Calculated properties

Q: What does DFT (r2SCAN) give for Si substituting for Ru at the coincidence interface of RuAl(110) with Si-terminated 3C-SiC(111) (one solute atom per 1.64 nm², matched at 13:20 surface cells, rotated by 16.1°, SiC strained by 0.8% and -1.3%) (remark: not checked against measurements; an idealized interface, with no sites tried inside the SiC; the host has moments that may be an artifact)?
A: The segregation energy at the most stable site, relative to a substitutional site in bulk RuAl (negative = favorable segregation) is -0.65 eV.

Task: estimate the DFT (r2SCAN) result for Ti on the Al site at the coincidence interface between RuAl(110) and O-terminated α-quartz SiO<sub>2</sub>(0001) (Al replaced by a solute atom 0.8 Å from the interface, coverage one solute per 1.26 nm², 10 and 6 surface cells matched, relative rotation 0°, SiO<sub>2</sub> strained 1.1% and -1%) (remark: not checked against measurements; an idealized interface, with no sites tried inside the SiO2; the partner has distorted; may not be fully relaxed; the host has moments that may be an artifact; the interface was relaxed in a higher electronic state).
Answer: solute segregation energy, referenced to a substitutional site in bulk RuAl (negative values favour segregation) 0.08 eV

Task: estimate the DFT (r2SCAN) result for P substituting for Ru at the Σ3 (112)[1-10] symmetric tilt grain boundary in CsCl-type RuAl (substituting on the most compressed Ru site, one solute atom per 0.87 nm²) (remark: not checked against measurements; the host has moments that may be an artifact).
Answer: solute segregation energy, referenced to a substitutional site in bulk RuAl (negative values favour segregation) 0.42 eV

Q: What does RPBE give for W_Al substitutional defect at the coincidence-site interface of RuAl(110) and TiN(111) with N termination of TiN (1.64 nm² of interface per solute atom, surface cell ratio 13:21, relative rotation 11.3°, residual TiN strain 1.7% / -1.2%) (remark: not checked against measurements; an idealized interface, with no sites tried inside the TiN)?
A: The segregation energy at the most stable site, relative to a substitutional site in bulk RuAl (negative = favorable segregation) is 0.03 eV.